| compound | symmetry | system | theory | remark | result |
|---|---|---|---|---|---|
| Co | P6_3/mmc | free-standing (0001) slab, 1.19 nm thick,, 6 atomic layers, with 9.6 F atoms/nm² adsorbed in an ordered layer on the top face, 300 K, current along [11-20] | DFT (PBEsol) | not checked against measurements | ballistic conductance per unit width 14.0 G₀/nm; conductance per unit cross-section in the ballistic limit 0.913 ×10¹⁵ S/m²; area-normalized ballistic conductance relative to bulk 0.818; relative conductivity σ/σ_bulk (constant-τ approximation, same τ for both) 0.715; G↑/(G↑ + G↓) in the ballistic limit (↑ = majority spin) 43 % |
| PtAl | P2_13 | free-standing (100) slab, 0.73 nm thick,, 6 atomic layers, both faces Al/Pt-terminated and cut 0.92 Å above the next Al/Pt layer, with 4.2 O atoms/nm² adsorbed in an ordered layer on the top face, 300 K, current along the less conductive in-plane <100> axis | PBEsol on rescaled r2SCAN geometries | not checked against measurements | ballistic conductance per unit width 2.87 G₀/nm; conductance per unit cross-section in the ballistic limit 0.305 ×10¹⁵ S/m²; area-normalized ballistic conductance relative to bulk 1.46; relative conductivity σ/σ_bulk (constant-τ approximation, same τ for both) 0.810; ballistic conductance relative to the clean film along the same crystal direction 0.636 |
| NbSi2 | P6_222 | free-standing (0001) slab, 1.32 nm thick,, 6 atomic layers, 300 K, current along [11-20] | PBEsol on rescaled r2SCAN geometries | not checked against measurements | ballistic conductance per unit width 7.72 G₀/nm; conductance per unit cross-section in the ballistic limit 0.456 ×10¹⁵ S/m²; area-normalized ballistic conductance relative to bulk 1.27; relative conductivity σ/σ_bulk (constant-τ approximation, same τ for both) 0.924 |
| TaN | Fm-3m | free-standing (110) slab, 1.09 nm thick,, 7 atomic layers, 300 K, current along [001] | DFT (r2SCAN) | not checked against measurements; magnetic here, unlike the bulk, perhaps spuriously | width-normalised ballistic conductance for a chemical potential shift of -0.2 eV 12.1 G₀/nm; width-normalised ballistic conductance for a chemical potential shift of -0.1 eV 11.6 G₀/nm; width-normalised ballistic conductance for a chemical potential shift of +0.1 eV 10.2 G₀/nm; width-normalised ballistic conductance for a chemical potential shift of +0.2 eV 9.27 G₀/nm |
| TaP | I4_1md | free-standing (001) slab, 1.14 nm thick,, 8 atomic layers, unlike faces with the top one Ta-terminated, with 9 O atoms/nm² adsorbed in an ordered layer on the top face, 300 K, current along the less conductive in-plane <100> axis | RPBE on rescaled r2SCAN geometries | not checked against measurements | ballistic conductance per unit width 4.35 G₀/nm; conductance per unit cross-section in the ballistic limit 0.293 ×10¹⁵ S/m²; area-normalized ballistic conductance relative to bulk 5.82; relative conductivity σ/σ_bulk (constant-τ approximation, same τ for both) 5.53 |
| Pt2Si | I4/mmm | free-standing 1.89 nm thick (001) film, 13 atomic layers, both faces Si-terminated, 300 K, current along [010] | DFT (r2SCAN) | not checked against measurements | width-normalised ballistic conductance for a chemical potential shift of -0.2 eV 10.4 G₀/nm; width-normalised ballistic conductance for a chemical potential shift of -0.1 eV 9.89 G₀/nm; width-normalised ballistic conductance for a chemical potential shift of +0.1 eV 10.1 G₀/nm; width-normalised ballistic conductance for a chemical potential shift of +0.2 eV 9.82 G₀/nm |
| Os2Al3 | I4/mmm | free-standing (001) slab, 2.83 nm thick,, 20 atomic layers, both faces Al-terminated and cut 1.26 Å above the next Os layer, 300 K, current along [010] | DFT (r2SCAN) | not checked against measurements | ballistic conductance per unit width 19.0 G₀/nm; conductance per unit cross-section in the ballistic limit 0.520 ×10¹⁵ S/m²; area-normalized ballistic conductance relative to bulk 0.974; relative conductivity σ/σ_bulk (constant-τ approximation, same τ for both) 1.01 |
| TiSi2 | Fddd | free-standing (111) slab, 0.87 nm thick,, with a the shortest axis and c the longest, 14 atomic layers, both faces Si-terminated and cut 0.28 Å above the next Si layer, with 4.4 Cl atoms/nm² adsorbed in an ordered layer on the top face, 300 K, current along [1-10] | RPBE on rescaled r2SCAN geometries | not checked against measurements | width-normalised ballistic conductance for a chemical potential shift of -0.2 eV 5.61 G₀/nm; width-normalised ballistic conductance for a chemical potential shift of -0.1 eV 4.06 G₀/nm; width-normalised ballistic conductance for a chemical potential shift of +0.1 eV 4.37 G₀/nm; width-normalised ballistic conductance for a chemical potential shift of +0.2 eV 3.98 G₀/nm |
| Ni2Si | Pnma | free-standing (010) slab, 0.74 nm thick,, 4 atomic layers, 300 K, current along [001] | RPBE on rescaled r2SCAN geometries | not checked against measurements | ballistic conductance per unit width 6.86 G₀/nm; conductance per unit cross-section in the ballistic limit 0.704 ×10¹⁵ S/m²; area-normalized ballistic conductance relative to bulk 1.20; relative conductivity σ/σ_bulk (constant-τ approximation, same τ for both) 0.785 |
| Al3Sc | Pm-3m | free-standing (111) slab, 0.71 nm thick,, 3 atomic layers, 300 K, current along [10-1] | DFT (r2SCAN) | not checked against measurements; very sensitive to the Fermi level | ballistic conductance per unit width 2.51 G₀/nm; conductance per unit cross-section in the ballistic limit 0.274 ×10¹⁵ S/m²; area-normalized ballistic conductance relative to bulk 0.480; relative conductivity σ/σ_bulk (constant-τ approximation, same τ for both) 0.176 |
| Re | P6_3/mmc | free-standing (10-11) slab, 0.42 nm thick,, 4 atomic layers, both faces Re-terminated and cut 0.35 Å above the next layer, 300 K, current along [11-2-3] | DFT (r2SCAN) | not checked against measurements | ballistic conductance per unit width 4.57 G₀/nm; conductance per unit cross-section in the ballistic limit 0.841 ×10¹⁵ S/m²; area-normalized ballistic conductance relative to bulk 0.603; relative conductivity σ/σ_bulk (constant-τ approximation, same τ for both) 0.271 |
| Pt2Al3 | P-3m1 | free-standing (01-12) slab, 0.21 nm thick,, 3 atomic layers, 300 K, current along [2-1-10] | DFT (r2SCAN) | not checked against measurements | width-normalised ballistic conductance for a chemical potential shift of -0.2 eV 3.37 G₀/nm; width-normalised ballistic conductance for a chemical potential shift of -0.1 eV 3.52 G₀/nm; width-normalised ballistic conductance for a chemical potential shift of +0.1 eV 3.86 G₀/nm; width-normalised ballistic conductance for a chemical potential shift of +0.2 eV 4.10 G₀/nm |
| Cu3Al | Pmmn | free-standing 0.63 nm thick (100) film, with the a axis shorter than b, 3 atomic layers, 300 K, current along [010] | PBEsol on rescaled r2SCAN geometries | not checked against measurements | width-normalised ballistic conductance for a chemical potential shift of -0.2 eV 8.89 G₀/nm; width-normalised ballistic conductance for a chemical potential shift of -0.1 eV 9.11 G₀/nm; width-normalised ballistic conductance for a chemical potential shift of +0.1 eV 9.11 G₀/nm; width-normalised ballistic conductance for a chemical potential shift of +0.2 eV 9.03 G₀/nm |
| PtAl2 | Fm-3m | free-standing (110) slab, 0.21 nm thick,, 1 atomic layer, 300 K, current along [1-10] | PBEsol on rescaled r2SCAN geometries | not checked against measurements | ballistic conductance per unit width 3.40 G₀/nm; conductance per unit cross-section in the ballistic limit 1.27 ×10¹⁵ S/m²; area-normalized ballistic conductance relative to bulk 1.42; relative conductivity σ/σ_bulk (constant-τ approximation, same τ for both) 1.35 |
| AuAl2 | Fm-3m | free-standing (100) slab, 2.9 nm thick,, 19 atomic layers, both faces Al-terminated, 300 K, current along [001] | PBEsol on rescaled r2SCAN geometries | not checked against measurements | width-normalised ballistic conductance for a chemical potential shift of -0.2 eV 28.1 G₀/nm; width-normalised ballistic conductance for a chemical potential shift of -0.1 eV 27.9 G₀/nm; width-normalised ballistic conductance for a chemical potential shift of +0.1 eV 28.4 G₀/nm; width-normalised ballistic conductance for a chemical potential shift of +0.2 eV 25.6 G₀/nm |
| MoP | P-6m2 | free-standing 1.11 nm thick (0001) film, 7 atomic layers, both faces Mo-terminated, with 5.5 Cl atoms/nm² adsorbed in an ordered layer on the top face, 300 K, current along [11-20] | DFT (r2SCAN) | not checked against measurements; the adsorbed atoms are so close that they probably repel and overlap | ballistic conductance per unit width 6.90 G₀/nm; conductance per unit cross-section in the ballistic limit 0.481 ×10¹⁵ S/m²; area-normalized ballistic conductance relative to bulk 0.802; relative conductivity σ/σ_bulk (constant-τ approximation, same τ for both) 0.329; ballistic conductance relative to the clean film along the same crystal direction 0.851 |
| HfSi2 | Cmcm | free-standing 3.89 nm thick (010) film, 26 atomic layers, both faces Si-terminated and cut 2.10 Å above the next Hf layer, 300 K, current along [001] | RPBE on rescaled r2SCAN geometries | not checked against measurements | width-normalised ballistic conductance for a chemical potential shift of -0.2 eV 19.8 G₀/nm; width-normalised ballistic conductance for a chemical potential shift of -0.1 eV 20.1 G₀/nm; width-normalised ballistic conductance for a chemical potential shift of +0.1 eV 21.9 G₀/nm; width-normalised ballistic conductance for a chemical potential shift of +0.2 eV 24.2 G₀/nm |
| MoSi2 | I4/mmm | free-standing (001) slab, 1.17 nm thick,, 9 atomic layers, both faces Si-terminated and cut 1.29 Å above the next Mo layer, with 9.7 N atoms/nm² adsorbed in an ordered layer on the top face, 300 K, current along [010] | PBEsol on rescaled r2SCAN geometries | not checked against measurements | ballistic conductance per unit width 5.33 G₀/nm; conductance per unit cross-section in the ballistic limit 0.353 ×10¹⁵ S/m²; area-normalized ballistic conductance relative to bulk 3.00; relative conductivity σ/σ_bulk (constant-τ approximation, same τ for both) 1.81; ballistic conductance relative to the clean film along the same crystal direction 1.40 |
| OsSi | Pm-3m | free-standing (100) slab, 1.91 nm thick,, 13 atomic layers, both faces Si-terminated, 300 K, current along [011] | PBEsol on rescaled r2SCAN geometries | not checked against measurements; functionals differ widely on its moments | width-normalised ballistic conductance for a chemical potential shift of -0.2 eV 15.9 G₀/nm; width-normalised ballistic conductance for a chemical potential shift of -0.1 eV 16.0 G₀/nm; width-normalised ballistic conductance for a chemical potential shift of +0.1 eV 12.7 G₀/nm; width-normalised ballistic conductance for a chemical potential shift of +0.2 eV 11.2 G₀/nm |
| ScAl | Pm-3m | free-standing (110) slab, 2.39 nm thick,, 10 atomic layers, 300 K, current along [001] | RPBE on rescaled r2SCAN geometries | not checked against measurements | width-normalised ballistic conductance for a chemical potential shift of -0.2 eV 11.9 G₀/nm; width-normalised ballistic conductance for a chemical potential shift of -0.1 eV 11.6 G₀/nm; width-normalised ballistic conductance for a chemical potential shift of +0.1 eV 12.1 G₀/nm; width-normalised ballistic conductance for a chemical potential shift of +0.2 eV 12.5 G₀/nm |
| Ru2Al3 | I4/mmm | free-standing (001) slab, 1.43 nm thick,, 10 atomic layers, both faces Al-terminated and cut 1.26 Å above the next Ru layer, 300 K, current along [010] | PBEsol + non-self-consistent spin-orbit coupling on rescaled r2SCAN geometries | not checked against measurements | width-normalised ballistic conductance for a chemical potential shift of -0.2 eV 10.4 G₀/nm; width-normalised ballistic conductance for a chemical potential shift of -0.1 eV 9.55 G₀/nm; width-normalised ballistic conductance for a chemical potential shift of +0.1 eV 8.61 G₀/nm; width-normalised ballistic conductance for a chemical potential shift of +0.2 eV 8.12 G₀/nm |
| Al3Zr | I4/mmm | free-standing 1.27 nm thick (110) film, D023 structure, 9 atomic layers, both faces Al-terminated, 300 K, current along [1-1-1] | DFT (r2SCAN) | not checked against measurements | width-normalised ballistic conductance for a chemical potential shift of -0.2 eV 4.88 G₀/nm; width-normalised ballistic conductance for a chemical potential shift of -0.1 eV 5.06 G₀/nm; width-normalised ballistic conductance for a chemical potential shift of +0.1 eV 4.90 G₀/nm; width-normalised ballistic conductance for a chemical potential shift of +0.2 eV 5.34 G₀/nm |
| Al3Hf | I4/mmm | free-standing (112) slab, 0.7 nm thick,, D022 structure, 3 atomic layers, 300 K, current along [1-10] | PBEsol + non-self-consistent spin-orbit coupling on rescaled r2SCAN geometries | not checked against measurements | ballistic conductance per unit width 4.44 G₀/nm; conductance per unit cross-section in the ballistic limit 0.489 ×10¹⁵ S/m²; area-normalized ballistic conductance relative to bulk 1.07; relative conductivity σ/σ_bulk (constant-τ approximation, same τ for both) 0.474 |
| CoSi | P2_13 | free-standing (111) slab, 1.77 nm thick,, 28 atomic layers, unlike faces with the top one Co-terminated and cut 0.71 Å above the next Si layer, 300 K, current along [10-1] | PBEsol on rescaled r2SCAN geometries | not checked against measurements; functionals differ widely on its moments | ballistic conductance per unit width 3.97 G₀/nm; conductance per unit cross-section in the ballistic limit 0.174 ×10¹⁵ S/m²; area-normalized ballistic conductance relative to bulk 2.28; relative conductivity σ/σ_bulk (constant-τ approximation, same τ for both) 1.47; G↑/(G↑ + G↓) in the ballistic limit (↑ = majority spin) 37 % |